Crystal  Case  Theory  Remark  Result
β-Si3N4(0001) with 6.0 OH and 6.0 NH per nm²  reaction O-H* + HfCp(OMe)3 → O-Hf(OMe)3* + CpH (HfCp(OMe)3 = (cyclopentadienyl)trimethoxohafnium), 1.50 nm² cell  optB88-vdW//r2SCAN+rVV10  not checked against measurements; the slab has a lower form  reaction energy (from the separated reactants to the adsorbed products) -1.09 eV; reaction energy (from the separated reactants to the separated products) -0.65 eV; reaction energy (from the separated reactants to the separated products, with the surface annealed) -0.81 eV; desorption energy of the gaseous product 0.44 eV
the reaction SiF3* → SiF2* + F* on Mo(321)  -  optB88-vdW//rev-vdW-DF2  not checked against measurements  reaction energy (each species adsorbed separately) -0.62 eV